Computed values

Formula	Case	Functional	Remark	Log10 of the uptake rate on H-terminated Si(110) over that on SiO2 (150 °C)	Log10 of the uptake rate on H-terminated Si(110) over that on SiO2 (250 °C)	Log10 of the uptake rate on H-terminated Si(110) over that on SiO2 (350 °C)
H-passivated Si(110) surface, one H on each outermost Si atom, against amorphous SiO$_2$ with an OH density of 4.1 per nm²	initial uptake of Mo(CO)6 with no inhibitor, precursor supplied at 10 Pa	transition-state theory on rev-vdW-DF2//r²SCAN+rVV10 (no better than guessing on published processes)	this method missed its lab check on sticking probabilities; first steps on ideal surfaces, not a film's selectivity; one patch of a glass that a learned potential made; the slab has a lower form; this approach missed its lab check on selectivity	-7.0	-5.5	-4.4